B5C36N5 (Cm); r²SCAN; density 2.18 g/cm³; energy above competing phases 33 meV/atom; cohesive energy 7.42 eV/atom; states at Fermi level 0.03 per eV per atom
Fe$_{3}$NiY$_{6}$ (Cm); r²SCAN; density 5.27 g/cm³; energy above competing phases 99 meV/atom; cohesive energy 4.33 eV/atom; states at Fermi level 0.78 per eV per atom
B$_{2}$CoCuO$_{5}$ (P-1); r2SCAN+U; formation energy -1.92 eV per atom
BaMnNa$_{2}$O$_{8}$P$_{2}$ (P-3m1); r2SCAN+U; largest atomic moment 4.27 μB; magnetisation 0.00 T; lead of parallel spins over the best other order -2 meV per magnetic atom
Cs$_{20}$I$_{14}$P$_{6}$S (P-3); r²SCAN; magnetic moment 0.00 μB per atom
Nb$_{2}$O$_{9}$V$_{4}$ (P-3c1); r²SCAN; formation energy -2.64 eV per atom
FN$_{3}$S$_{2}$SrZr$_{3}$ (Amm2); r²SCAN; volume 17.4 Å³ per atom
FMnO$_{4}$S (C2/c); r2SCAN+U; magnetic moment 0.00 μB per atom
AcS$_{2}$ (P2$_{1}$/c); HSE06; calculated least direct gap 2.30 eV
Hf3Fe3GaGe2 (P-62m); r²SCAN; magnetic moment 0.00 μB per atom
Al$_{3}$CrO$_{6}$ (R3); r2SCAN+U; bulk modulus 250 GPa
RhZn (Pm-3m), spin polarisation off; r²SCAN; volume 13.3 Å³ per atom
BMn$_{2}$Pd$_{6}$ (P4/mmm); r²SCAN (remark: not an altermagnet); spin polarisation of a current along its best direction 0.00 %; largest altermagnetic splitting 0.00 eV; mean altermagnetic splitting 0.000 eV
Pd$_{3}$Te$_{2}$ (Cmcm); the RPA on formation and cohesion (on r2SCAN's orbitals); formation energy by the RPA -0.34 eV per atom; cohesive energy by the RPA 3.37 eV per atom
MoN$_{4}$Yb$_{2}$ (Fd-3m); r²SCAN; density 8.71 g/cm³; energy above competing phases 111 meV/atom; cohesive energy 5.13 eV/atom; states at Fermi level 0.33 per eV per atom
As$_{3}$Mn$_{12}$NTe$_{6}$ (Cm); r2SCAN+rVV10; density 5.50 g/cm³; cohesive energy 3.66 eV/atom